First-principles data

compound  case  theory  remark  result
single Sb adatom on Si(111), with one CH3 on each top Si atom  non-reacted adsorption configuration  rev-vdW-DF2  the same calculation in r2SCAN+rVV10 missed its lab check  adsorption energy relative to the isolated gas-phase atom (positive = exothermic) 0.15 eV
amorphous Al2O3 with 7.2×10¹⁴ OH/cm²  reaction [C4H10O3P]* + Mo(PhEt)2 → [C4H10O3P]Mo(PhEt)* + PhEt (Mo(PhEt)2 = bis(ethylbenzene)molybdenum) at a full inhibitor layer of butylphosphonic acid (bound by BuPO3H2 + OH* → PC4H10O3* + H2O; 5.4 per nm²), surface cell area 1.11 nm²  rev-vdW-DF2//r2SCAN+rVV10  not checked against measurements; one patch of a glass that a learned potential made; the reference layer relaxed to a lower form; the separated products may be too high; the slab has a lower form  reaction energy to the fully separated products, referenced to the separated reactants 2.58 eV